Computed values

We ran r²SCAN on the barium silver tin telluride BaAg2SnTe4 in I222, orthorhombic and found that its magnetic moment per atom is 0.00 μB per atom.